DFT results

InGaZnO<sub>4</sub> (indium gallium zinc oxide) [P2/m, No. 10], V<sub>Ga</sub>-V<sub>O</sub>, ordered-cation model, O site with local environment Ga×2, Zn×2, mean 1.99 Å, N↑ − N↓ equivalent to 2 μB at q = +1 and 1 μB at q = 0 by DFT (r2SCAN) (remark: one charge is never the lowest (negative U); such barriers missed their lab check, and real ones can be far lower) => classical electron-capture energy barrier from the crossing of the configuration-coordinate curves, initial charge +1 0.79 eV, Marcus barrier for electron capture in charge state +1 1.04 eV, classical hole capture barrier at charge 0 from the configuration coordinate diagram 0.05 eV, non-radiative hole-capture barrier by Marcus theory, starting from charge state 0 0.05 eV
clean (110) surface of RuAl, surface Ru atom (bonded to 6 Al and 4 Ru, and to N of the adsorbate; 0.2 Å above the adsorbate-free surface's top heavy atom) beside intact adsorbed NF3, at a coverage of 1.00/nm² by r2SCAN+rVV10 (remark: at best metastable, as a reacted form is lower) => minimum Ru–Al bond length 2.58 Å, longest Ru–Al bond 2.70 Å, shortest Ru–Ru bond length 2.99 Å, maximum Ru–Ru bond length 3.09 Å, interatomic distance of the Ru-N bond (substrate to adsorbate) 2.01 Å
Pt [Fm-3m, No. 225], free-standing [100] NW (diameter 0.86 nm), 15 atoms per period by RPBE on rescaled PBEsol geometries (remark: this method missed its lab check on elements' work functions) => Φ 5.16 eV
the C11b MoSi2(110) / 7.1 S atoms per nm² / C11b MoSi2(110) junction, listed from the bottom up, close-packed rows parallel by DFT (r2SCAN) (remark: an idealized interface) => mean Bader net charge q of the S atoms in the interfacial layer -1.23 e, smallest distance between an sulfur atom and any silicon atom 2.22 Å, smallest distance between an sulfur atom and any molybdenum atom 2.44 Å
Sc-Mg-Ga compound Sc<sub>2</sub>MgGa<sub>2</sub> [P4/mbm, No. 127], r²SCAN geometry by r2SCAN+SOC => specific Sharvin conductance, (001) plane 0.553 ×10¹⁵ S/m², specific Sharvin conductance, (100) plane 0.353 ×10¹⁵ S/m², specific Sharvin conductance, (110) plane 0.350 ×10¹⁵ S/m², specific Sharvin conductance, (101) plane 0.537 ×10¹⁵ S/m², specific Sharvin conductance, (111) plane 0.516 ×10¹⁵ S/m²
(101) face of α-cristobalite (SiO<sub>2</sub>) bearing 4.9 single silanol groups per square nanometer, aniline adsorbed, simulation cell cross-section 1.63 nm² by ωB97M-V//r2SCAN+rVV10 (remark: not checked against measurements) => E<sub>ads</sub> of the molecule (negative = bound) -0.86 eV
gaseous Ni(PF3)3⁺, doublet, cation of: tris(trifluorophosphine)nickel by ωB97X-D3(BJ) => length of the shortest bond between central Ni and ligand P 2.241 Å, longest centre–ligand distance r<sub>max</sub>(Ni–P) 2.259 Å, minimum bond angle θ(P–Ni–P) 101 degrees, largest ∠P–Ni–P 159 degrees
transition state 1 of the aqueous reaction in which water, aided by HF, splits the Si–N bond of the Si nitride model cluster Si(OH)<sub>3</sub>-NHSiH<sub>3</sub>, 3 further explicit waters, etchant at 1 mol/L, associative path; at this point: Si-O forms by ωB97M-V/SMD//B3LYP-D4 => Si-N WBO (bond to leaving group) 0.50, q<sub>IAO</sub>(central Si) 1.88 e, IAO charge on the leaving N -0.94 e, Wiberg bond index (WBI) for the incipient Si–O bond 0.19
Ru [Fm-3m, No. 225], (111) intrinsic stacking fault, biaxially compressed by 2% in the plane by RPBE on r2SCAN geometries (remark: not checked against measurements) => fault energy per unit area -402 mJ/m²
β-Si<sub>3</sub>N<sub>4</sub>(0001) with NH<sub>2</sub> and NH coverages of 6.0 and 6.0 nm⁻², band of the antisymmetric N-C stretch of CH3 bonded to N (mixed with the rock of CH3 bonded to N; one mode per cell) at the reacting site after the step N-H* + HfCp(NMe2)3 → N-Hf(C5H5)(NMe2)2* + HNMe2, supercell cross-section 1.5 nm² by DFT (PBEsol) (remark: not checked against measurements; the product may have lower forms) => IR intensity per cell with the field normal to the surface 22 km/mol
In–O bond cleavage in In(OH)<sub>2</sub>(H<sub>2</sub>O)-OIn(OH)<sub>2</sub>(H<sub>2</sub>O) (a cluster model of In<sub>2</sub>O<sub>3</sub>) by OH⁻ in aqueous solution, reactants plus 3 explicit H2O, etchant conc. 1 M, hydrolysis route by r2SCAN-D4/SMD//B3LYP-D4 (remark: this method missed its lab check; the metal has fewer neighbors than in many solids, so may react far more easily than its film; the metal may hold too few waters; ωB97M-V's barriers on metals are below measured ones; forms with a further bridge, which can be much lower, were left out) => overall free-energy barrier ΔG‡ (25 °C, largest climb from the reactants or any earlier minimum) 26.4 kJ/mol, common logarithm of the transition-state theory (TST) rate per bond per second in 1 molar etchant at 25 °C 8.2
In<sub>2</sub>O<sub>3</sub> with an amorphous structure, O atom (bonded to 4 In; 3.17 Å from the defect) (the higher in coupling of 2 such) at an O vacancy (charge +2; the missing O was bonded to 3 In; nearest metals In at 2.2 Å, In at 2.4 Å, In at 2.6 Å, In at 3.2 Å and In at 3.6 Å) by HSE06 on r2SCAN geometries (remark: such values missed their lab check; a learned potential made the glass) => ¹⁷O quadrupolar coupling constant C_Q -1.93 MHz